formula & system & method & Si-Ge distance (bond to the leaving group) [Å] & magnitude of the imaginary frequency [cm-1] \\
\hline
second transition state for Si–Ge bond cleavage by aqueous F⁻ in the SiGe cluster model Si(OH)3-GeH3 & 3 further explicit waters, etchant at 1 mol/L, associative path; at this point: Si-Ge breaks & B3LYP-D4/C-PCM & 2.936 & 100 \\